Calculated properties

DFT-HSE06 run on beta-Si3N4 (P63/m), Al on Si's site next to Al on Si's site, in its lowest form at each charge (remark: not checked against measurements) finished: change in formation energy at a hydrostatic volume change of -1.5% (charge 0) = 158 meV, change in formation energy at a hydrostatic volume change of +1.5% (charge 0) = -165 meV, change in formation energy at -2% biaxial strain in the (001) plane (charge 0) = 538 meV, change in formation energy at +2% biaxial strain in the (001) plane (charge 0) = -669 meV, change in formation energy at -1% strain under uniaxial stress along [100] in the most favourable orientation (charge 0) = 64 meV, change in formation energy at +1% strain under uniaxial stress along [100] in the most favourable orientation (charge 0) = -118 meV
optB86b-vdW on r2SCAN geometries run on zirconium disilicide (ZrSi2) (Cmcm), vacancy-mediated Ru diffusion, on Zr's site, paired with a Zr vacancy, axes c < a < b (remark: not checked against measurements) finished: solute-vacancy binding energy (positive if they attract) = 0.08 eV
optB88-vdW//rev-vdW-DF2 run on WOCl3* on Si-terminated tetragonal WSi2(112) precovered with 14.5 Si*/nm², surface cell area 1.24 nm² (remark: the same calculation in rev-vdW-DF2 missed its lab check on clean surfaces; the surface itself rearranges; the layer rearranges into a lower form than its reference; the search may have missed a lower arrangement of the layer) finished: adsorption energy (negative if bound) = -2.63 eV
DFT-r2SCAN run on interstitial-type N defect near the boundary of non-crystalline Al2O3 on non-crystalline InGaZnO4, 1.1 Å into the amorphous InGaZnO4 from interface 1, bonded to 1 Ga + 2 O at charge +3, bonded to 1 Al + 1 Ga + 1 O + 1 Zn at charge -1 (remark: one site in one model; a metastable level in HSE06; the glass itself may hold the carrier; not converged with the cell's size; the same calculation in HSE06 missed its lab check) finished: transition level above valence band of amorphous InGaZnO4 (+3/+2) = 0.73 eV
LAK on r2SCAN geometries run on amorphous In-Zn oxide (In:Zn = 1:1), In atom (bonded to 6 O; 3.45 Å from the defect) at an O vacancy (charge +2; the missing O was bonded to 3 In and 1 Zn; nearest metals Zn at 1.8 Å, In at 2.5 Å, In at 2.7 Å, In at 2.7 Å and Zn at 3.0 Å) (remark: such values missed their lab check, which had only other elements; a learned potential made the glass; includes a lasting rearrangement of the glass) finished: quadrupole coupling C_Q of ¹¹⁵In = -264 MHz
ωB97M-V/SMD//B3LYP-D4 run on first transition state in aqueous cleavage of the Si-N bond of Si(CH3)(NH2)2-NHSiH3 (cluster model of SiCN) by HF2⁻ with NH4⁺, 3 further explicit waters, etchant at 1 mol/L, its parts already together, associative path; at this point: Si-F forms finished: Si-N Wiberg bond order (bond to the leaving group) = 0.82, intrinsic atomic orbital charge on the central Si = 1.67 e, intrinsic atomic orbital charge on the leaving N = -1.17 e, Si-F Wiberg bond order (forming bond) = 0.17
harmonic transition-state theory on optB88-vdW//rev-vdW-DF2 run on reaction Si(CH3)3(OCH(CH2N(CH3)2)(CH3))* → dmap* + Si(CH3)3* on Ni(111), dmap: 1-dimethylamino-2-propoxide (remark: the same calculation in rev-vdW-DF2 missed its lab check on barriers) finished: log10 of the forward rate constant in s⁻¹ (200 °C) = -3.8, log10 of the forward rate constant in s⁻¹ (300 °C) = -1.1, log10 of the forward rate constant in s⁻¹ (400 °C) = 0.7, log10 of the backward rate constant in s⁻¹ (300 °C, per site at unit coverages) = -1.5, log10 of the reaction probability per collision from the gas (300 °C) = -6.2
HSE06 at r2SCAN's lattice run on ZrSiO4 (I41/amd), F on O's site next to P on Si's site, charge 0, Cs symmetry finished: mean distance from P to 3 O neighbours (for the defect's P) = 1.580 Å, bond length F-Zr (the shortest at the defect) = 2.073 Å
LC-ωPBE-D3(BJ)/SMD//B3LYP-D4 run on HO2⁻-mediated Ge–Ge bond oxidation of the Ge model cluster Ge(OH)F2–GeH3 in water, 3 extra explicit H2O, [etchant] = 1 M, multistep oxidation pathway (remark: this method missed its lab check) finished: Gibbs energy of the reactant complex relative to the separated reactants (25 °C) = -9.5 kJ/mol, Gibbs energy of the first transition state relative to the separated reactants (Ge-O forms and Ge-Ge breaks, 25 °C) = 26.6 kJ/mol, Gibbs energy of the intermediate relative to the separated reactants (with the bond broken and nothing in its place, 25 °C) = -9.5 kJ/mol, Gibbs energy of the second transition state relative to the separated reactants (Ge-O forms and O-O breaks, 25 °C) = 91.8 kJ/mol, Gibbs energy of the product complex relative to the separated reactants (25 °C) = -421.4 kJ/mol
r2SCAN on HSE06 geometries run on monoclinic zirconium(IV) oxide, Si(Zr)-Hf(Zr) pair, charge -1, spin 1/2, about C1 symmetry, nucleus: Zr with 7 O at 2.03 to 2.31 Å, 2.93 Å from the atom with the most spin (remark: the isotropic part is numerically unsure by about 3 MHz; the isotropic part lacks core polarization; in a test radical the isotropic part was over 25% off the all-electron value) finished: isotropic ⁹¹Zr hyperfine coupling a = -4.95 MHz
r2SCAN with HSE06 band edges + a hydrogenic model with r2SCAN's band mass run on ordered Mg0.25Zn0.75Se (P-43m), Na(i), ordered alloy, at the chemical-potential limit that minimizes the defect formation energy, μ_Na = -1.14 eV referenced to the element (remark: a lower state may be missing; not checked against measurements) finished: formation energy with Fermi level at valence band top (charge 0) = 2.09 eV
HSE06 on r2SCAN geometries run on an extra Ir atom in silicon-rich hydrogenated amorphous silicon nitride (SiN:H) with 13% H, mean over cells' lowest sites (remark: not checked against measurements; the glass is a bond-switching model; an electronic state is unsure) finished: transition level above valence band (+1/0) = 1.24 eV, transition level above valence band (0/-1) = 1.41 eV
PBE0-D3(BJ)//ωB97X-D3(BJ) run on homogeneous gas-phase protolytic reaction between GeCl4 and HBr producing GeBrCl3 and HCl (remark: the same calculation in ωB97M-V missed its lab check on activation energies) finished: activation enthalpy at 298 K (from separated reactants, singlet path) = 115.9 kJ/mol
DFT-r2SCAN run on silicon(IV) oxide (SiO2) (P42/mnm), (100) cleavage, structure type: rutile, bulk interlayer distance at the cut: 0.47 Å, termination: O on each side (remark: on a k-mesh that may miss the band edges) finished: computed band gap (rigidly separated, far apart) = 4.11 eV
PBE0-D3(BJ)//ωB97X-D3(BJ) run on the gas-phase dissociative ionization e⁻ + NbCl5(OMe2) → NbCl4(OMe2)⁺ + Cl + 2 e⁻ (remark: not checked against measurements) finished: thermochemical threshold energy at 0 K = 10.13 eV
r2SCAN ΔSCF run on Mo(110)/a-Al2O3/Mo(110) MIM structure with 6.2 added oxygen atoms per nm², Al atom (bonded to 5 O at 1.81 to 1.94 Å; bonded to the added O; 2.6 Å into the amorphous Al2O3 from the electrode's outer plane) at interstitial O (1.1 Å outside the electrode's outer plane) in a stack (remark: atoms' shifts narrowly missed their lab check; one small model of the interface; the stack has a lower, rebuilt form; the oxide's binding energies are probably too high) finished: core-level Al 2p binding energy (from the Fermi level, calibrated to one measured line) = 75.15 eV
r2SCAN ΔSCF run on amorphous form of In2O3, O atom (neighbours In at 2.01 Å (which has 5 O), In at 2.08 Å (5 O), In at 2.09 Å (5 O); 2.44 Å from the defect) at an O vacancy (charge +2; the missing O was bonded to 3 In; nearest metals In at 2.1 Å, In at 2.2 Å, In at 2.4 Å, In at 2.8 Å and In at 3.3 Å) (remark: not checked against measurements; a learned potential made the glass; without the cell's charged background, about 0.2 eV higher per unit of positive charge) finished: core-level O 1s binding-energy shift (relative to its element's mean in the defect-free film) = 0.20 eV
PW6B95-D3(BJ)//ωB97X-D3(BJ) run on homogeneous gas-phase protolytic reaction between RuCl2(CO)3 and HCOOH producing Ru(HCOO)Cl(CO)3 and HCl (remark: the same calculation in ωB97M-V missed its lab check on transition metals' reaction enthalpies) finished: reaction enthalpy at 298 K = -37.6 kJ/mol
DFT (LDA) run on wurtzite-phase Zn0.67Mg0.33O with an uncompensated oxygen vacancy concentration of 4.17% of O sites, zero pressure, single Zn32Mg16O46 SQS realization, uniform (no nucleation or domain walls) switching through the layered hexagonal structure (remark: the same calculation in r2SCAN+rVV10 missed its lab check; real films switch at far lower fields) finished: intrinsic coercive field from the path's steepest slope (forward) = 11.6 MV/cm, intrinsic coercive field from the path's steepest slope (backward) = 12.1 MV/cm
DFT-r2SCAN run on nickel monosilicide (NiSi) (Pnma), Cd(Si) finished: Bader charge of Cd = 0.31 e, magnetic moment of Cd = 0 μB, relaxation volume = 7.9 Å³, shortest Cd-Ni distance = 2.48 Å, shortest Cd-Si distance = 2.74 Å
G0W0@ωB97X-D3(BJ)//ωB97X-D3(BJ) run on gaseous HfEt(NMe2)2, name: bis(dimethylamido)(ethyl)hafnium (remark: not checked against measurements) finished: binding energy of occupied level 7 (counted from the highest, with levels of like energy grouped) = 12.0 eV, binding energy of occupied level 8 (counted from the highest, with levels of like energy grouped) = 12.4 eV, binding energy of occupied level 9 (counted from the highest, with levels of like energy grouped) = 12.9 eV, binding energy of occupied level 10 (counted from the highest, with levels of like energy grouped) = 13.2 eV, binding energy of occupied level 11 (counted from the highest, with levels of like energy grouped) = 13.8 eV, binding energy of occupied level 12 (counted from the highest, with levels of like energy grouped) = 14.1 eV
rev-vdW-DF2 run on reaction Ru(PhEt)(chd)* → Ru(PhEt)* + chd* on Ru(10-15) precovered with 1.2 PhEt per nm², 1.69 nm² cell, PhEt: ethylbenzene, chd: 1,3-cyclohexadiene (remark: this method missed its lab check on clean surfaces' barriers; an adsorbate's ring lies on the surface, and has nearly left its metal; close to its periodic image, so may depend on the cell's size) finished: activation barrier from the adsorbed reactant = 0.49 eV
PBE0-D3(BJ) on r2SCAN+rVV10 geometries run on hydrogenated amorphous silicon carbonitride (SiCN:H) with 21% H (modelled as Si46N32C26H28), reaction Si-C + HCl → Si-Cl + H-C of one molecule with one Si-C bond, at the bond with the lowest transition state found (remark: barely checked against measurements; the glass is a bond-switching model; this glass's gap and easiest reactions may be those of defects; probably about 0.2 eV too low, to judge by coupled cluster on molecules; the molecule may have easier ways to react) finished: activation barrier (from the molecule's lowest state beside the bond) = 1.07 eV
r2SCAN with semicore states run on amorphous In-Ga-Zn oxide (In:Ga:Zn = 1:4:1), Zn atom (bonded to 4 O at 1.85 to 2.07 Å), defect-free, quenched sample 7 (remark: such values missed their lab check; a learned potential made the glass) finished: quadrupole coupling C_Q of ⁶⁷Zn = 41.2 MHz
DFT-HSE06 run on ordered Hf0.5Zr0.5O2 (Pc), Sc(Hf)-C(O) pair, polar orthorhombic phase, Hf and Zr in alternate (001) planes, charge 0, spin 1/2, on the O site with 2 Hf and 1 Zr at a mean 2.11 Å, about C1 symmetry, nucleus: Hf with 6 O at 2.09 to 2.39 Å and 1 C at 2.23 Å, 2.23 Å from the atom with the most spin (remark: this charge is never the stable one) finished: net spin on the atom (in its Voronoi cell) = 0.082 electrons, net s spin on the atom (in its PAW sphere) = 0.005 electrons, net p spin on the atom (in its PAW sphere) = 0.009 electrons, net d spin on the atom (in its PAW sphere) = 0.061 electrons
ωB97M-V/SMD//B3LYP-D4 run on first activated complex formed as HCl splits the cadmium–tellurium bond of Cd(OH)(H2O)2-TeH (a cluster mimicking CdTe) in aqueous solution, 3 further explicit waters, etchant at 1 mol/L, its parts already together, a path on which the metal first binds the new group; at this point: Cd-Cl forms finished: Cd-Te Wiberg bond order (bond to the leaving group) = 0.42, intrinsic atomic orbital charge on the central Cd = 1.43 e, intrinsic atomic orbital charge on the leaving Te = -0.64 e, Cd-Cl Wiberg bond order (forming bond) = 0.07
RPBE//rev-vdW-DF2 run on surface reaction cyclo[C(CH2)CHCHCHCH]* -> cyclo[C(CH2)CCHCHCH]* + H* on the (110) face of D0₂₃ ZrAl3, Al-terminated finished: activation barrier from the adsorbed reactant = 1.43 eV, energy of the transition state relative to the gas-phase reactant = 0.44 eV
BEEF-vdW on rev-vdW-DF2 geometries run on bare Au(111) surface, ordered monolayer of the phosphonic acid C12H24F3O3P (R-PO(OH)2 → RPO3H* + ½ H2, R = 12,12,12-trifluorododecyl) (remark: not checked against measurements; without the herringbone reconstruction; a small difference, which magnifies errors) finished: reaction energy per added molecule (on going from 3.43 to 3.92 per nm², negative if favourable) = -0.4 eV, reaction energy per added molecule (on going from 3.92 to 4.58 per nm², negative if favourable) = -0.4 eV
RPBE ΔSCF on r2SCAN+rVV10 geometries run on clean Mo(110) surface, Cl atom (bonded to W, and to 2 Mo of the surface) of intact adsorbed WOCl4, adsorbed at an areal density of 0.89/nm² (remark: not checked against measurements; partly dissociated, with a bond stretched by over 18%; at best metastable, as a reacted form is lower) finished: core-level Cl 2p3/2 binding-energy shift (relative to Cl bonded to W in gaseous WOCl4, after adding the adsorbate-free surface's work function) = -2.31 eV
r2SCAN-D4/SMD//B3LYP-D4 run on Ge–O bond-breaking reaction between HF2⁻ and GeF3-OSi(OH)3 (germanium silicate in the cluster approximation) under aqueous conditions, 1 M etchant, 3 more waters treated explicitly, associative channel (remark: this method missed its lab check) finished: Gibbs energy of the product complex relative to the separated reactants (25 °C) = -110.0 kJ/mol
HISS run on an O vacancy with Mg in place of Hf beside it near the interface of amorphous HfO2 on amorphous SiO2, 1.2 Å into the amorphous HfO2 from interface 1 (remark: one site in one model; a nearby site is lower; a lower state of another sort isn't counted; a lower structure may be missing; a hybrid's energy for a metal is a doubtful reference; not checked against measurements) finished: passivation reaction energy (negative if exothermic) exchanging atoms with hcp Mg and hcp Hf (Fermi level at mid-gap of amorphous HfO2) = 2.33 eV
r2SCAN+rVV10//rev-vdW-DF2 run on Ta(CH3)2(NH)Cl* dissociation into Ta(CH3)(NH)Cl* + CH3* on the nitrogen-terminated (10-11) surface of ε-TaN (remark: this method puts whole depositions too far uphill) finished: reaction energy (each species adsorbed separately) = -0.63 eV